Calculated properties

Calculations on the gas-phase reaction RhCp(CO)2 + H2 → RhH(CO)2 + CpH with transition-state theory on PBE0-D3(BJ) (remark: not checked against measurements; the saddle lies below the separated products; oxidative addition wasn't searched) yield a log10 of the rate per molecule in s⁻¹ under 100 Pa of the co-reactant (200 °C) of -10.8, a log10 of the rate per molecule in s⁻¹ under 100 Pa of the co-reactant (300 °C) of -8.2 and a log10 of the rate per molecule in s⁻¹ under 100 Pa of the co-reactant (400 °C) of -6.4.